First-principles data

C24H28Co2 [P-1]
functional: r2SCAN+rVV10
electron occupation of the 3d subshell per cobalt atom: 7.6
band center ε_3d − E_VBM of occupied Co states: -1.97 eV
electron occupation of the 2p subshell per carbon atom: 3.1
band center ε_2p − E_VBM of occupied C states: -6.98 eV
electron occupation of the 1s subshell per hydrogen atom: 0.6
band center ε_1s − E_VBM of occupied H states: -7.32 eV

C2H8N2O7V2Zn2 [P21]
functional: r2SCAN+U+rVV10
electron effective mass for density of states calculations: 16 m₀
electron effective density of states (Nc) at room temperature: 1.6e+21 cm⁻³
spacing of the two lowest CBs: 0.00 eV
effective hole mass: 11 m₀
hole density-of-states effective mass: 8.4 m₀
VB effective density of states at room temperature: 6.1e+20 cm⁻³